Calculated properties

Compound & Space group & Case & Theory & Remark & Result \\
\hline
HfZr2TiN4 & P4/mmm & - & DFT-PBE & - & density of electronic states g(E) within roughly 0.4 eV on either side of the Fermi level 0.401 states/eV per atom; VRH shear modulus G 159.2 GPa; E_VRH 396.2 GPa; C11 562.4 GPa; C12 106.1 GPa; C13 105.7 GPa \\
AgAl₆ & #12 & neutral vacant Al site (next to 3 Ag and 9 Al), 28-atom supercell & AM05 & - & density of electronic states g(E) within roughly 0.4 eV on either side of the Fermi level 0.423 states/eV per atom \\
pyrite IrO₂ & - & substitutional Fe on the Ir site, 1 in every 8 substituted & RPBE & - & density of electronic states g(E) within roughly 0.4 eV on either side of the Fermi level 0.577 states/eV per atom; spin polarization near EF 3.58 %; cell spin magnetic moment 2.629 Bohr magnetons; maximum local spin moment 1.488 Bohr magnetons \\
Ru₂PSb & #31 & substitutional Se on the P site, 12.5% Se substitution & DFT-PBEsol & doubtful: the average over energy may be far from the value at the Fermi level itself, and can even change the other way & density of electronic states g(E) within roughly 0.4 eV on either side of the Fermi level 0.619 states/eV per atom \\
CuTi₂S₄ & #141 & substitutional Pt on the Ti site, 1 in every 8 substituted & DFT-PBEsol & - & density of electronic states g(E) within roughly 0.4 eV on either side of the Fermi level 0.449 states/eV per atom \\
MoAl₁₂ & #204 & - & RPBE & - & density of electronic states g(E) within roughly 0.4 eV on either side of the Fermi level 0.335 states/eV per atom \\
HfNb₂TiSi₄ & #160 & neutral vacant Si site (next to 3 Hf and 3 Ti), 32-atom supercell & DFT-PBEsol & - & density of electronic states g(E) within roughly 0.4 eV on either side of the Fermi level 0.582 states/eV per atom \\
Sc₃V₃Tl₂C₂ & #115 & substitutional Au on the Tl site (next to 8 Sc and 4 V), 25% Au substitution & DFT-PBE & - & density of electronic states g(E) within roughly 0.4 eV on either side of the Fermi level 0.630 states/eV per atom; spin polarization near EF 9.07 %; cell spin magnetic moment 6.341 Bohr magnetons; maximum local spin moment 1.032 Bohr magnetons \\
Fe₃Ni₂ & #123 & substitutional Co on the Fe site (site 3 of 4), 16.7% Co substitution & DFT-PBE & - & density of electronic states g(E) within roughly 0.4 eV on either side of the Fermi level 0.916 states/eV per atom; spin polarization near EF -26.55 %; cell spin magnetic moment 16.38 Bohr magnetons; maximum local spin moment 2.511 Bohr magnetons \\
ZrMoS₃Te & #156 & - & DFT-PBE & doubtful & density of electronic states g(E) within roughly 0.4 eV on either side of the Fermi level 0.463 states/eV per atom \\
InGaCuO₄ & #160 & - & DFT-r2SCAN & doubtful & density of electronic states g(E) within roughly 0.4 eV on either side of the Fermi level 0.167 states/eV per atom; spin polarization near EF -88.09 % \\
TaPbSe₂ & #187 & substitutional W on the Ta site, 11.1% W substitution & DFT-PBEsol & doubtful & density of electronic states g(E) within roughly 0.4 eV on either side of the Fermi level 0.323 states/eV per atom \\